First-principles data

the reaction Ru(Me-amd)2* + O* → Ru(Me-amd)* + CH3NC(CH3)(O)NCH3* on Ru(0001) (Me-amd: N,N'-dimethylacetamidinate) was studied in RPBE//rev-vdW-DF2 (remark: the saddle is only one stage's, and another may be higher; the barrier may be too low, as DFT didn't follow the whole path; DFT didn't follow the whole path), where its activation barrier from reactants adsorbed at infinite separation equals 1.84 eV. the reaction H2* + O* → OH* + H* on Ru/Si-terminated CsCl-type RuSi(110) was studied in rev-vdW-DF2 (remark: this method missed its lab check), where its activation barrier from reactants adsorbed at infinite separation equals 0.77 eV. CHCHCHC* + O* → CCHCHC* + OH* on Ir(111) was studied in rev-vdW-DF2 (remark: this method missed its lab check), where its activation barrier from reactants adsorbed at infinite separation equals 1.43 eV. Within RPBE//rev-vdW-DF2, the reaction Ti(N(CH3)2)2Cl2* + H* → Ti(N(CH3)2)Cl2* + HN(CH3)2* on N/Ti-terminated TiN(100) (remark: the saddle is only one stage's, and another may be higher; DFT didn't follow the whole path) is found to have an activation barrier from reactants adsorbed at infinite separation of 1.07 eV. the reaction Ni(acac)* + H* → Ni* + Hacac* on Al/Ni-terminated NiAl(110) (Hacac: acetylacetone (enol), acac: acetylacetonate) was studied in RPBE//rev-vdW-DF2 (remark: the saddle is only one stage's, and another may be higher; DFT didn't follow the whole path; the top lies below the separated reactants or products), where its activation barrier from reactants adsorbed at infinite separation equals 1.86 eV. Within RPBE//rev-vdW-DF2, NH$_{2}$* + O* → NH* + OH* on Rh(211) is found to have an activation barrier from reactants adsorbed at infinite separation of 1.37 eV. the reaction IrCl(CO)3* + AlI3* → Ir(CO)3* + AlClI3* on Al/Ir-terminated IrAl(110) was studied in rev-vdW-DF2 (remark: this method missed its lab check; the barrier may be far too high, as the path may not begin at the reactant's lowest pose; only an estimate, as no saddle converged), where its activation barrier from reactants adsorbed at infinite separation equals 0.73 eV. Within RPBE//rev-vdW-DF2, MoOCl$_{3}$* + Zn* → MoOCl$_{2}$* + ZnCl* on Mo(110) (remark: only an estimate, as no saddle converged) is found to have an activation barrier from reactants adsorbed at infinite separation of 0.62 eV. Within RPBE//rev-vdW-DF2, C$_{2}$H$_{4}$* + O* → CH$_{2}$CH* + OH* on Cu(111) is found to have an activation barrier from reactants adsorbed at infinite separation of 1.09 eV. Within RPBE//rev-vdW-DF2, the reaction Ni(EtCp)2* + O* → Ni(cyclo[C(CHCH3)CHCHCHCH])(EtCp)* + OH* on Ni(111) (remark: the barrier may be too low, as DFT didn't follow the whole path) is found to have an activation barrier from reactants adsorbed at infinite separation of 1.07 eV. Within rev-vdW-DF2, the reaction Al(N(CH3)2)2* + ScI3* → Al(N(CH3)2)2I* + ScI2* on Al/Sc-terminated Al3Sc(111) (remark: this method missed its lab check) is found to have an activation barrier from reactants adsorbed at infinite separation of 0.92 eV. the reaction Rh(Me-amd)(CO)2* + H* → Rh(CO)2* + HMe-amd* on Al/Rh-terminated RhAl(110) (HMe-amd: N,N'-dimethylacetamidine, Me-amd: N,N'-dimethylacetamidinate) was studied in RPBE//rev-vdW-DF2 (remark: the saddle is only one stage's, and another may be higher; DFT didn't follow the whole path), where its activation barrier from reactants adsorbed at infinite separation equals 1.06 eV.